Computed values

GaP (F-43m) with C on 3.12% of the P sites (7.7×10²⁰ cm⁻³) (periodic array of neutral dopants, at the undoped r2SCAN lattice, no spin-orbit coupling) was studied in TASK on r2SCAN geometries (remark: not checked against measurements), where its dopant scattering potential for holes (rms matrix element times cell volume, between states 0.58 Å⁻¹ apart and 0.27 eV from the band edge) equals 31 eV Å³. Within r2SCAN, GaP (F-43m) with Mg replacing 3.12% of the Ga atoms (7.7×10²⁰ cm⁻³) (neutral dopants in a periodic supercell, undoped r2SCAN lattice parameters, without SOC) (remark: not checked against measurements) is found to have a dopant scattering potential for holes (rms matrix element times cell volume, between states 0.58 Å⁻¹ apart and 0.27 eV from the band edge) of 45 eV Å³.